Calculated properties

PBE predicts that Ga4N3As in Pmm2 has a lattice constant a of 3.385 Å, a lattice constant b of 6.956 Å, a lattice constant c of 4.819 Å, a density of 5.793 g/cm³, a mean distance to the nearest neighbour of 2.052 Å and a shortest distance from N to its first shell of neighbours of 1.976 Å.
rev-vdW-DF2 predicts that HgAsNI2 in Amm2 has a lattice constant a of 4.026 Å, a lattice constant c of 7.268 Å, a density of 5.565 g/cm³, a mean distance to the nearest neighbour of 2.307 Å, a shortest distance from Hg to its first shell of neighbours of 2.163 Å and a longest distance from Hg to its first shell of neighbours of 2.163 Å.